With HSEsol, we obtain for SrCu2O2 (strontium copper oxide) (I41/amd) a computed lowest direct band-gap energy E_dir of 3.224 eV. As measured, it has an optical gap of 3.3 eV (tetragonal, direct, approximate).
Calculations on SrHfSe3 (strontium hafnium selenide) (I4/mcm) with MS2 yield a computed lowest direct band-gap energy E_dir of 1.166 eV.
With PBEsol, we obtain for AuAgK2Rb2P2 (Pm) a computed lowest direct band-gap energy E_dir of 0.985 eV.
Calculations on Cs3Ag2I (cesium silver iodide) (P4/mmm) (uniaxial [100] strain of +3%, laterally clamped) with HSE06 yield a computed lowest direct band-gap energy E_dir of 1.313 eV, a strain energy of 2.151 meV atom⁻¹ and a uniaxial stress (+ tensile, − compressive) of 0.455 GPa.